DFT results

1. [Fe(CH3S)(H2O)5]²⁺ in aqueous solution, octahedral, sextet, ligand bound by 1 thiol S; ligand, in any protonation state: methanethiolate: ωB97M-V/SMD//B3LYP-D4 with no outer waters (remark: a ligand is largely a radical, so the oxidation state is only formal) Wiberg bond order from Fe to the ligand's thiol S 0.83, lowest Fe–OH2 Wiberg bond index 0.14, largest Fe–O(water) Wiberg bond index 0.20